First-principles data

Compound & Symmetry & Case & Functional & Remark & Result \\
\hline
trivanadium heptoxide & Pmma & - & r²SCAN & - & calculated bandgap 0.00 eV \\
Bi$_{3}$Zn$_{2}$Ta$_{3}$O$_{14}$ (bismuth zinc tantalum oxide) & R-3m & (01-12)-oriented surface & r²SCAN & - & γ$_{surf}$ 0.95 J m-2 \\
V6O11 & P-1 & - & r2SCAN+U & - & shear modulus of elasticity 97 GPa; Young's modulus 251 GPa \\
Mg8Be8Sn16BiP31 & P1 & - & r2SCANh & - & calculated bandgap 1.72 eV \\
AgCuSb2S4 & C2/c & - & r2SCAN+D4 & - & bulk modulus 31 GPa \\
Ag$_{2}$As$_{2}$O$_{7}$ & Fd-3m & - & r²SCAN & the magnetic order is undecided & largest atom-resolved magnetic moment 0.34 Bohr magnetons; saturation magnetic polarisation J$_{s}$ 0.00 T; absolute spin polarisation at the Fermi level 0.00 % \\
MgInF3 & Pm-3m & - & r²SCAN & - & shear modulus of elasticity 39 GPa; Young's modulus 100 GPa \\
K6Li4Ba5Mg5H30 & P1 & - & DD-RSH-CAM with spin-orbit coupling & - & calculated bandgap 4.76 eV \\
TaSiAs & P4/nmm & - & LDA & - & shear modulus of elasticity 116 GPa; Young's modulus 286 GPa \\
TiV$_{4}$O$_{12}$ (titanium vanadium oxide) & P2$_{1}$3 & - & r²SCAN & - & E$_{f}$ -2.60 eV/atom \\
lautite (CuAsS) & - & - & HSE06 & - & calculated bandgap 0.58 eV \\
Magnéli phase V$_{8}$O$_{15}$ & - & (1-10)-oriented surface & r²SCAN & - & γ$_{surf}$ 0.88 J m-2 \\